Within PBE, CdO$_7$Ta$_2$Zn (space group Imma) is found to have a m$_h$* (harmonic average over directions) of 1.351 m_0.
CdCl$_2$ (space group Ibam) was studied in PBE+D3(BJ), where its m$_h$* (harmonic average over directions) equals 1.171 m_0.